At the r²SCAN level, Co1 Cu2 Ru1 [No. 123] (remark: doubtful) shows a mean atomic volume of 12.1 Å^3/atom. According to r²SCAN, the (10-10) surface plane of In3 Pt1 Sn2 Y3 [No. 189] (13.0 Å film) has a mean NN distance of 2.898 angstrom, a slab thickness between the outermost nuclei of 11.32 angstrom and a minimum interatomic distance of 2.763 angstrom.